Simulation summary

## reaction cyclo[CH(Si)CHCHCHCH]* → (Cp)* + Si* on Si-terminated hexagonal MoSi2(10-11)
RPBE//rev-vdW-DF2 results
remark: not checked against measurements
reaction energy (each species adsorbed separately): 0.52 eV

## decomposition of chemisorbed or physisorbed Ti(NH3)F4 to surface-bound Ti(NH2)F4 and H on N/Ti-terminated TiN(100)
r2SCAN+rVV10//rev-vdW-DF2 results
remark: this method puts whole depositions too far uphill
reaction energy (each species adsorbed separately): 0.28 eV

## hydroxylated monoclinic ZrO2 (-111) surface with a bridging OH density of 4.5 nm⁻², reaction Mo(CO)6 → MoC6O6* (in which its C bonds to the surface's O), 1.33 nm² of surface per supercell
rev-vdW-DF2//r2SCAN+rVV10 results
remark: not checked against measurements
reaction energy (from the separated reactants to the adsorbed products): -0.30 eV

## reaction Ni(Cp)* → Ni(cyclo[CCHCHCHCH])* + H* on Al/Ni-terminated NiAl(110) precovered with 1.8 Ni(Cp) per nm², slab area 1.64 × 10⁻¹⁴ cm² per cell
optB88-vdW//rev-vdW-DF2 results
remark: this method puts whole depositions too far uphill
reaction energy (each species adsorbed separately): 0.93 eV

## amorphous Al2O3 with 7.2×10¹⁴ OH/cm², reaction O-H* + MoO2Cl2 → O-MoO2Cl* + HCl at a full inhibitor layer of aniline (bound by aniline + OH* → C6H6N* + H2O; 4.5 per nm²), less one molecule per cell,, 1.11 nm² of surface per supercell
optB88-vdW//r2SCAN+rVV10 results
remark: not checked against measurements; a structure isn't fully relaxed; one patch of a glass that a learned potential made; the slab has a lower form
reaction energy (from the separated reactants to the separated products): 0.09 eV

## reaction MoO(PhMe)* → Mo(PhMe)* + O* on Mo(110)
r2SCAN+rVV10//rev-vdW-DF2 results
remark: this method puts whole depositions too far uphill
reaction energy (each species adsorbed separately): -0.12 eV

## a-SiO2 with Si-CH3 species at an areal density of 4.1 nm⁻², etch step (*O)3Si(CH3) + HCl(g) → (*O)3SiCl + CH4(g) (HCl replacing CH3), Si center with bond distances of 1.61, 1.64 and 1.66 Å to O and 1.84 Å to C before reaction, 1.84 Å bond cleaved, 1.45 nm² simulation cell
HSE06-D3(BJ)//r2SCAN+rVV10 results
remark: not checked against measurements; may include the release of crowding strain; one patch of a glass that a learned potential made; one site of one small amorphous model
reaction energy (from the separated reactants to the separated products): -0.99 eV
reaction energy (from the separated reactants to the adsorbed products, before desorption): -1.23 eV
desorption energy of the gaseous product: 0.24 eV

## the reaction OH* → H* + O* on Rh(111) precovered with 9.9 O per nm², 1.01 nm² cell
rev-vdW-DF2 results
remark: not checked against measurements; the layer rearranges into a higher form than its reference, and a lower one may exist; the search may have missed a lower arrangement of the layer; the products may have a lower form, or attract
reaction energy (each species adsorbed separately): 0.74 eV

## dissociation of adsorbed Al(CH3)Cl into adsorbed Al(CH3) and Cl on Ru(0001)
optB88-vdW//rev-vdW-DF2 results
remark: this method puts whole depositions too far uphill
reaction energy (each species adsorbed separately): -0.36 eV

## scission of CH3CH2CH2* into CH3CHCH2* and H* on γ-TiAl(110) terminated by Al
rev-vdW-DF2 results
remark: not checked against measurements
reaction energy (each species adsorbed separately): 0.02 eV

## amorphous SiBCN with 8 at.% H (Si28B24N54C8H10 model), reaction B-C + H2 → B-H + H-C of one molecule with one B-C bond, minimum from a search over such bonds
r2SCAN on r2SCAN+rVV10 geometries results
remark: the same calculation in r2SCAN+rVV10 missed its lab check on reaction energies; the glass is a bond-switching model; this glass's gap and easiest reactions may be those of defects; the attacked bond doesn't fully break
reaction energy (from the free gas and the empty glass, negative if favourable): -1.16 eV

## disordered RuO2 layer on Ru(0001), with 3.8 OH per nm² (a model of ruthenium's native oxide), reaction SiMe3(NMe2) → C5H14NSi* + H* (by C-H scission; SiMe3(NMe2) = (dimethylamino)trimethylsilane), 1.57 nm² cell
RPBE//r2SCAN+rVV10 results
remark: not checked against measurements; its electronic state is in doubt; one patch of a glass that a learned potential made
reaction energy (from the separated reactants to the adsorbed products): -0.49 eV

## elementary step CH* -> C* + H* on the Co(0001) surface
r2SCAN+rVV10//rev-vdW-DF2 results
remark: not checked against measurements
reaction energy (each species adsorbed separately): 0.40 eV

## otherwise H-saturated Si(110), reaction Ge2H5* → GeH* + GeH4(g) (elimination from an adsorbed fragment; the group's GeH3 leaves with one of its own H atoms) at two bonded surface atoms (Ge-Ge2H5 and Ge-H), slab model with a 1.25 nm² lateral cell
HSE06-D3(BJ)//r2SCAN+rVV10 results
remark: not checked against measurements
reaction energy (to the separated products): 1.64 eV

## reaction SiI* + H* → HI* + Si* on Si-terminated ZrSi2(021) (axes c < a < b)
r2SCAN+rVV10//rev-vdW-DF2 results
remark: not checked against measurements
reaction energy (each species adsorbed separately): 1.61 eV

## reaction Si2H6* + I* → SiH3SiH2* + HI* on Si-terminated TaSi2(10-12) precovered with 6.5 I per nm², slab area 1.53 × 10⁻¹⁴ cm² per cell
RPBE//rev-vdW-DF2 results
remark: not checked against measurements; the surface itself rearranges; an adsorbed state may be short-lived; the search may have missed a lower arrangement of the layer
reaction energy (each species adsorbed separately): 0.90 eV

## otherwise H-saturated Si(001)(2×1), reaction BCl3(g) → BCl2* + Cl* (dissociative adsorption) at the two atoms of one dimer (bare Si and bare Si), slab model with a 2.36 nm² lateral cell
HSE06-D3(BJ)//r2SCAN+rVV10 with a ωB97M-V cluster correction results
remark: not checked against measurements
reaction energy (from the separated reactants to the product): -2.59 eV

## reaction Ni(CH2CHCH2)(Cp)* → Ni(cyclo[CCHCHCHCH])(CH2CHCH2)* + H* on Ni-terminated δ-Ni2Si(100) (axes b < a < c)
optB88-vdW//rev-vdW-DF2 results
remark: this method puts whole depositions too far uphill
reaction energy (each species adsorbed separately): 0.22 eV

## H elimination from adsorbed cyclo[CH2CH2CH2CH2CH2CH] to adsorbed cyclo[CH2CH2CH2CH2CHCH] plus adsorbed H on the Al-terminated RuAl(100) surface
optB88-vdW//rev-vdW-DF2 results
remark: not checked against measurements
reaction energy (each species adsorbed separately): 0.43 eV

## hydrogenated amorphous silicon carbonitride (SiCN:H) with 39% H (modelled as Si36N22C28H54), reaction Si-CH3 + H2 → Si-H + CH4 of one molecule with one Si-CH3 bond, at one 1.85 Å bond picked for a low product, with the attacked Si bonded to 2 N and 2 C, and the leaving C to 3 H and 1 Si at angles of 108°, 110° and 114° to the bond
rev-vdW-DF2 on r2SCAN+rVV10 geometries results
remark: the same calculation in r2SCAN+rVV10 missed its lab check on reaction energies; the glass is a bond-switching model
reaction energy (from the free gas and the empty glass, with the by-product removed to the gas, negative if favourable): -0.63 eV

## amorphous phase of MgSiO3, reaction Si-O + HF → Si-F + H-O of one molecule with one Si-O bond, single reaction site chosen for low E_product, 1.62 Å bond, first shell of attacked Si: 4 O, of leaving O: 1 Si and 2 Mg, θ at O = 91° and 170° relative to the bond
PBE0-D3(BJ) on r2SCAN+rVV10 geometries results
remark: the same calculation in r2SCAN+rVV10 missed its lab check on reaction energies; a learned potential made the glass; other bonds change too; the search is unsure in glasses with a metal; the molecule splits at another bond first
reaction energy (from the free gas and the empty glass, negative if favourable): -1.05 eV

## model native oxide of Mo: a-MoO3, 4.1 OH nm⁻², reaction O-H* + MoO2Cl2 → O-MoO2Cl* + HCl at a full inhibitor layer of aniline (bound by aniline + OH* → C6H6N* + H2O; 2.7 per nm²), less one molecule per cell,, 1.46 nm² of surface per supercell
optB88-vdW//r2SCAN+rVV10 results
remark: not checked against measurements; one patch of a glass that a learned potential made
reaction energy (from the separated reactants to the separated products): -0.32 eV

## W (110), bare, reaction C2H3O2* → C2H3O* + O* at a full inhibitor layer of acetic acid (bound by AcOH → C2H3O2* + ½ H2; 7.4 per nm²), 1.48 nm² of surface per supercell
RPBE//r2SCAN+rVV10 results
remark: r2SCAN+rVV10 missed its lab check on layers' densities and losses; the products may lie far above their lowest places
reaction energy (to the adsorbed products): 2.30 eV

## hydroxylated (0001) surface of hexagonal La2O3 with 10.0 OH groups per nm², reaction OH* + aniline → NHPh* + H2O, 1.20 nm² of surface per supercell
r2SCAN+rVV10 results
remark: not checked against measurements; the slab has a lower form; the surface has many forms, and lower ones may exist
reaction energy (from the separated reactants to the adsorbed products): -0.76 eV
reaction energy (from the separated reactants to the separated products): 0.62 eV
desorption energy of the gaseous product: 1.38 eV

## dissociation step MoO2(HBr)(NH2)(ad) → MoO2(NH2)(ad) + HBr(ad) on β-Mo2N(001) with mixed Mo/N termination
r2SCAN+rVV10//rev-vdW-DF2 results
remark: this method puts whole depositions too far uphill
reaction energy (each species adsorbed separately): -0.07 eV

## elementary step SiCl2CH3* + * → SiClCH3* + Cl* on CoSi2(111) with Si termination
rev-vdW-DF2 results
remark: not checked against measurements
reaction energy (each species adsorbed separately): 0.02 eV

## bare TiSi2(001) in the C54 phase, reaction [C4H10O3P]* + Ru(tmm)(CO)3 → [C4H10O3P]Ru(tmm)(CO)2* + CO (Ru(tmm)(CO)3 = tricarbonyl(trimethylenemethane)ruthenium) at a full inhibitor layer of butylphosphonic acid (bound by BuPO3H2 → PC4H10O3* + H*; 3.8 per nm²), less one molecule per cell,, 1.57 nm² of surface per supercell
optB88-vdW//r2SCAN+rVV10 results
remark: not checked against measurements; the slab has a lower form
reaction energy (from the separated reactants to the adsorbed products): 0.31 eV
reaction energy (from the separated reactants to the separated products): 0.55 eV

## bare wurtzite ZnO(10-10), reaction MoO2Cl* → MoO2* + Cl* (further dissociation; following MoO2Cl2 → MoO2Cl* + Cl*; the grafted Mo is bonded to two O of the surface), 1.34 nm² cell
rev-vdW-DF2//r2SCAN+rVV10 results
remark: not checked against measurements
reaction energy: 0.24 eV
reaction energy (to the product, at the best site found): -0.55 eV

## the reaction CCHCHCHC(C)O* → CCHCHCC(C)O* + H* on Ir(211)
optB88-vdW//rev-vdW-DF2 results
remark: not checked against measurements
reaction energy (each species adsorbed separately): -0.07 eV

## W(OH)* + H* → W* + H2O* on the silicon-terminated (112) surface of tetragonal WSi2
optB88-vdW//rev-vdW-DF2 results
remark: this method puts whole depositions too far uphill
reaction energy (each species adsorbed separately): 2.19 eV

## dissociation of adsorbed CH2NH into adsorbed CH2N and H on Ni(111)
RPBE//rev-vdW-DF2 results
remark: not checked against measurements
reaction energy (each species adsorbed separately): -0.48 eV

## amorphous HfO2 with 6.7 OH per nm², reaction O-[C5H13O2Si]* + HfCp2Me2 → O-Hf(C5H5)2Me* + [C5H13O2Si]Me* (HfCp2Me2 = bis(cyclopentadienyl)dimethylhafnium) at a full inhibitor layer of trimethoxy(propyl)silane (bound by Si(nPr)(OMe)3 + H* → SiC5H13O2* + CH4O; 2.5 per nm²), less one molecule per cell,, 1.19 nm² cell
HSE06-D3(BJ)//r2SCAN+rVV10 results
remark: not checked against measurements; one patch of a glass that a learned potential made
reaction energy (from the separated reactants to the adsorbed products): -0.33 eV